Simulation summary

Compound  System  Method  Remark  Result
incoming H atom adsorbed on Mo(110) with 14.3 Si per nm² already on the surface  in-plane cell area 1.12 nm²  r2SCAN+rVV10//rev-vdW-DF2  the same calculation in rev-vdW-DF2 missed its lab check on clean surfaces  formation energy relative to H2(g) -0.46 eV; ΔE_ads relative to the clean surface (positive = weaker adsorption) 0.35 eV
Ru(10-11) with adsorbed cyclo-C(CH2CH3)CH2CH2CHCH  -  optB88-vdW//rev-vdW-DF2  the same calculation in rev-vdW-DF2 missed its lab check  formation energy ΔEf with respect to gaseous CH4 and H2 4.32 eV
interstitial O2 in a-InGaZnO4  relative to gas-phase O2 with the Fermi level at the bottom of the conduction band, in the configuration beside a void that for defect charge 0 is triplet O2, one oxygen atom bonded to indium at 2.63 Å and the other to no metal  HSE06  a learned potential made the glass; not checked against measurements, and a related check on crystals missed; without dispersion; one site in one model  formation energy in charge state 0 0.57 eV; formation energy in charge state -1 0.39 eV; formation energy in charge state -2 -0.08 eV
interstitial O2 molecule in a-InGaZnO of composition In:Ga:Zn = 1:3:6  mean of sites neighboring voids, εF at the CBM, chemical potential set by O2 gas  HSE06  a learned potential made the glass; not checked against measurements, and a related check on crystals missed; without dispersion  formation energy in charge state 0 0.84 eV; formation energy in charge state -1 0.08 eV; formation energy in charge state -2 -0.63 eV